With PBEsol, we obtain for Mn diffusion along the coincidence interface of Cu(111) with β-Si3N4(0001) (matched at 9:1 surface cells, rotated by 0°, Si3N4 strained by -0.3% and -0.3%) (remark: the same calculation in r2SCAN missed its lab check; an idealized interface) a migration barrier of the pair of substitutional Mn and a vacancy on Cu sites (along [-101]) of 1.18 eV, a migration barrier of the pair of substitutional Mn and a vacancy on Cu sites (along [1-21]) of 1.18 eV, a migration barrier of the Mn interstitial or interstitialcy (along [-101]) of 1.93 eV and a migration barrier of the Mn interstitial or interstitialcy (along [1-21]) of 1.93 eV. Calculations on Mn GB diffusion in fcc Cu (along the Σ3(111)[1-10] STGB) with r²SCAN (remark: this method missed its lab check) yield a migration barrier of the pair of substitutional Mn and a vacancy on Cu sites (along [1-10]) of 0.73 eV and a migration barrier of the pair of substitutional Mn and a vacancy on Cu sites (along [11-2]) of 0.73 eV.